In3AlN2As2 in Pm; r2SCAN; density of states within about 0.2 eV of the Fermi level: 0.051 states/eV per atom
tetragonal NbZr8 in I4/mmm; HISS; density of states within about 0.2 eV of the Fermi level: 1.300 states/eV per atom
rhombohedral HfTi2CrN4 in R3m, P = 4 GPa; PBEsol; density of states within about 0.2 eV of the Fermi level: 0.325 states/eV per atom; spin polarisation near the Fermi level: -22.09 %; largest spin moment on one atom: 2.074 μB
trigonal NiCuRb2Cl6 in P-3m1; WC; density of states within about 0.2 eV of the Fermi level: 0.426 states/eV per atom; spin polarisation near the Fermi level: 90.81 %; largest spin moment on one atom: 1.370 μB
orthorhombic ZnCo2Sc2 in Immm; SCAN; density of states within about 0.2 eV of the Fermi level: 0.649 states/eV per atom
Au2Pb5 in R-3m, at 1 GPa; r2SCAN-L; density of states within about 0.2 eV of the Fermi level: 0.532 states/eV per atom
monoclinic MoVPtS6 in Cm, P = 1 GPa; mBEEF; density of states within about 0.2 eV of the Fermi level: 0.340 states/eV per atom
NbPtGa in P-62m; PBEsol; density of states within about 0.2 eV of the Fermi level: 0.722 states/eV per atom
γ-ZrH in P42/mmc, +1.6% biaxial strain in the (001) plane; r2SCAN; density of states within about 0.2 eV of the Fermi level: 0.456 states/eV per atom; energy relative to the unstrained cell: 3.582 meV/atom; mean in-plane stress, positive in tension: 2.737 GPa
tetragonal SnNiCu2 in P4/mmm, uniaxial strain ∥ [110]: -4.5%, transverse dimensions constant; WC; density of states within about 0.2 eV of the Fermi level: 0.407 states/eV per atom; mean Fermi velocity: 7.471 10⁵ m/s; energy relative to the unstrained cell: 25.27 meV/atom; uniaxial stress, positive in tension: -14.69 GPa
hexagonal ZnAgZr in P-62m, under +2.4% shear between [0001] and [1-100]; rev-vdW-DF2; density of states within about 0.2 eV of the Fermi level: 0.806 states/eV per atom
D019 SnTi3 in P63/mmc; PBEsol (remark: doubtful: the average over energy may be far from the value at the Fermi level itself, and can even change the other way); density of states within about 0.2 eV of the Fermi level: 1.068 states/eV per atom
Ca2RuO4 in I4/mmm; HLE17; density of states within about 0.2 eV of the Fermi level: 0.534 states/eV per atom
rhombohedral ReKF6 in R-3m; PBEsol (remark: doubtful: the average over energy may be far from the value at the Fermi level itself, and can even change the other way); density of states within about 0.2 eV of the Fermi level: 0.959 states/eV per atom
Ca5Ag4Al in P4/mmm; HSE06 (remark: doubtful); density of states within about 0.2 eV of the Fermi level: 0.558 states/eV per atom
orthorhombic V2ZrN in Cmmm; r2SCAN; density of states within about 0.2 eV of the Fermi level: 0.962 states/eV per atom; mean Fermi velocity: 2.111 10⁵ m/s
potarite (HgPd), under +4.5% shear between [100] and [001]; LDA (VWN); density of states within about 0.2 eV of the Fermi level: 0.275 states/eV per atom; mean Fermi velocity: 9.668 10⁵ m/s
orthorhombic Ga2In3N3Sb2 in Imm2; r2SCAN; density of states within about 0.2 eV of the Fermi level: 0.183 states/eV per atom
orthorhombic AuSbTe2 in Amm2; mBEEF; density of states within about 0.2 eV of the Fermi level: 0.380 states/eV per atom; mean Fermi velocity: 9.412 10⁵ m/s
tetragonal MoZr2Li in P4/mmm; PBEsol (remark: doubtful: it relaxed to a cell whose proportions differ from the given one's by over 8%); density of states within about 0.2 eV of the Fermi level: 1.062 states/eV per atom; mean Fermi velocity: 2.937 10⁵ m/s
MnRu5Ga4 in P4/mmm, on the lattice of MnCo5Ga4; optB86b-vdW; density of states within about 0.2 eV of the Fermi level: 0.647 states/eV per atom; spin polarisation near the Fermi level: 20.38 %; largest spin moment on one atom: 2.192 μB
monoclinic AgPd5 in C2/m, biaxially strained by +2% in the (001) plane; PBEsol; density of states within about 0.2 eV of the Fermi level: 1.725 states/eV per atom; energy relative to the unstrained cell: 10.56 meV/atom; mean in-plane stress, positive in tension: 5.408 GPa
monoclinic molybdenum diarsenide in C2/m, (010) plane strained biaxially by +2%, remaining dimensions unchanged; PBEsol; density of states within about 0.2 eV of the Fermi level: 0.389 states/eV per atom; energy relative to the unstrained cell: 15.61 meV/atom; mean in-plane stress, positive in tension: 7.173 GPa
tetragonal Au4Si in I-42m; HSE06; density of states within about 0.2 eV of the Fermi level: 0.083 states/eV per atom